First-principles data

r2SCAN ΔSCF on r2SCAN+rVV10 geometries predicts that a Nb atom (bonded to 5 Cl, and to 3 O of the surface) of intact adsorbed NbCl5 on pristine (0001) facet of α-phase Al2O3 (surface concentration Γ = 0.73 nm⁻²) (remark: not checked against measurements; at best metastable, as a reacted form is lower; less sure, as electrons probably drifted into a level that the hole pulls down; less sure for a transition metal in a compound) has a Nb 3d5/2 core-level shift with respect to Nb bound to 5 Cl atoms in gaseous NbCl5 of -1.60 eV and a final-state relaxation contribution to the Nb 3d5/2 chemical shift from niobium bonded to 5 chlorine atoms in the free NbCl5 molecule of -1.58 eV.